We ran r2SCAN+rVV10 on C11H14N2O4 [P-1] and found that its energy separation between the two highest valence bands is 0.13 eV.

We ran DFT-r2SCAN on Ga3InSr [Cmcm] and found that its absorption cross section per particle volume (C_abs/V) for a small sphere immersed in water, 400 to 700 nm is 14 μm²/μm³ and its absorption cross section per particle volume (C_abs/V) for a small sphere immersed in water, 700 to 1350 nm is 4.4 μm²/μm³.

We ran DFT-r2SCAN on SnPd3Mg3 [Cmmm] and found that its shortest Mg–Pd bond length is 2.73 Å and its shortest Pd–Sn bond length is 2.76 Å.

We ran DFT-r2SCAN on GaZrH [Pnma] and found that its optical reflectivity R at 450 nm is 50 %, its optical reflectivity R at 550 nm is 51 %, its optical reflectivity R at 633 nm is 52 % and its optical reflectivity R at 650 nm is 52 %.